Calculated properties

r²SCAN+rVV10 gives C₁₅H₁₆AlN₃O (P-1, no. 2) an enthalpy of formation of -0.1 eV per atom.